BaSrTi₂O₆ in P4/mmm, +3% biaxial strain in the (001) plane | GGA-PBEsol | strain-induced change in total energy: 22.46 meV per atom | average in-plane normal stress (+ tensile, − compressive): 9.563 GPa
TaWCo₆ in P6̄m2, -3% uniaxial strain along [0001] | GGA-PBEsol (remark: doubtful) | strain-induced change in total energy: 15.66 meV per atom
SnPbSeTe in P4/mmm, +1.5% uniaxial strain along [001] | GGA-PBEsol | strain-induced change in total energy: 2.556 meV per atom | tension-positive uniaxial stress: 1.802 GPa
Cs₂AgYCl₆ in Fm3̄m, -2% biaxial strain in the (001) plane | SevenNet-l3i5 (machine-learned potential) | strain-induced change in total energy: 2.713 meV per atom | average in-plane normal stress (+ tensile, − compressive): -0.737 GPa
Pt2GeSi in Pmn21, +2% biaxial strain in the (010) plane, other dimensions held | PW91 (remark: doubtful: it includes the strain energy of another functional's geometry) | strain-induced change in total energy: -15.17 meV per atom
AuCu6 in R-3m, -1.5% uniaxial strain along [0001] | PET-OMat-S (machine-learned potential) | strain-induced change in total energy: 1.451 meV per atom | tension-positive uniaxial stress: -2.388 GPa
Ga₄TeSe₂S in P3m1, -1.5% biaxial strain in the (0001) plane | PBE+D3(BJ) | strain-induced change in total energy: 4.075 meV per atom | average in-plane normal stress (+ tensile, − compressive): -1.685 GPa
SnSi2O6 in C2, -1.2% biaxial strain in the (100) plane | GGA-PBEsol | strain-induced change in total energy: 0.945 meV per atom | average in-plane normal stress (+ tensile, − compressive): -0.652 GPa